DFT results

CaLuZn4 [#216] | DFT (PBEsol) | ΔH_f -0.28 eV/atom
CdZr2Al [#123] | BEEF-vdW | elastic stiffness constant C13 63.30 GPa | elastic stiffness constant C33 137.6 GPa | elastic stiffness constant C44 69.82 GPa | ν (Hill average) 0.287 | longitudinal wave velocity of the polycrystalline aggregate 4.839 km/s | v_t (polycrystal) 2.646 km/s
La2AlCd [#123], on the lattice of La2InCd | PET-OMat-S (machine-learned potential) | lowest zone-centre optic mode frequency (negative when imaginary) 69.08 cm-1
Cu2GaAlO4 [P-6m2] | r2SCAN+D4 | low-frequency dielectric constant 9.4